Simulation summary

The initial uptake of (2,4-dimethylpentadienyl)(ethylcyclopentadienyl)ruthenium with no inhibitor on bare Ru(0001) versus β-Si3N4(0001) with 6.0 OH and 6.0 NH per nm² (precursor at 10 Pa) was studied in transition-state theory on r2SCAN+rVV10 (no better than guessing on published processes) (remark: this method missed its lab check on sticking probabilities; first steps on ideal surfaces, not a film's selectivity; the slab has a lower form; this approach missed its lab check on selectivity; uptake on Ru(0001) may be too high), where its log₁₀ of the uptake selectivity ratio, Ru(0001) over hydroxylated Si$_3$N$_4$, at 150 °C equals 13.3, its log₁₀ of the uptake selectivity ratio, Ru(0001) over hydroxylated Si$_3$N$_4$, at 250 °C equals 10.4 and its log₁₀ of the uptake selectivity ratio, Ru(0001) over hydroxylated Si$_3$N$_4$, at 350 °C equals 8.4.